First-principles data

ZrTe (P-6m2)
functional: r2SCAN
mass per unit volume: 7.49 g/cm^3
E_coh: 5.02 eV per atom
electronic density of states at the Fermi level N(EF): 0.124 per eV per atom

Rb3AuH5 (I4/mcm)
functional: r2SCAN
mass per unit volume: 4.07 g/cm^3
ΔE vs. competing phases: 56 meV per atom
E_coh: 2.12 eV per atom
electronic density of states at the Fermi level N(EF): 0.24 per eV per atom

SrSeO4 (I41/a)
functional: PBE
mass per unit volume: 4.40 g/cm^3
ΔE vs. competing phases: 19 meV per atom
E_coh: 4.45 eV per atom
measured: SrSeO4 (orthorhombic): density 4.25 g/cm³ (298 K)

NaBeAs (P6_3/mmc)
functional: r2SCAN+rVV10
mass per unit volume: 3.21 g/cm^3
ΔE vs. competing phases: -115 meV per atom
E_coh: 3.22 eV per atom
measured: density 3.16 g/cm³ (Ni2In type, directly measured density)

Pd4AuIn6 (P4/mmm)
functional: PBE
mass per unit volume: 9.95 g/cm^3
ΔE vs. competing phases: 38 meV per atom
E_coh: 3.28 eV per atom
electronic density of states at the Fermi level N(EF): 0.36 per eV per atom

MnCoP (P-62m)
functional: r2SCAN
mass per unit volume: 7.09 g/cm^3
E_coh: 4.39 eV per atom
electronic density of states at the Fermi level N(EF): 0.361 per eV per atom

Li3Mn4O8 (C2/m)
functional: r2SCAN+U
mass per unit volume: 4.23 g/cm^3
ΔE vs. competing phases: 33 meV per atom

AgBaSeF (P4/nmm)
functional: r2SCAN
mass per unit volume: 6.33 g/cm^3
ΔE vs. competing phases: -55 meV per atom
E_coh: 4.36 eV per atom

ZnBe2Se3 (Cmc2_1)
functional: r2SCAN+rVV10
mass per unit volume: 4.74 g/cm^3
ΔE vs. competing phases: 11 meV per atom
E_coh: 3.82 eV per atom

BaReO3Cl3 (Pc)
functional: r2SCAN+rVV10
mass per unit volume: 4.69 g/cm^3
E_coh: 4.85 eV per atom

CeB4C2 (I4/mmm)
functional: PBE
mass per unit volume: 5.82 g/cm^3
ΔE vs. competing phases: 245 meV per atom
E_coh: 6.64 eV per atom
electronic density of states at the Fermi level N(EF): 0.45 per eV per atom

Bi2Cu4S5 (R-3m)
functional: r2SCAN
mass per unit volume: 6.29 g/cm^3
ΔE vs. competing phases: 59 meV per atom
E_coh: 3.44 eV per atom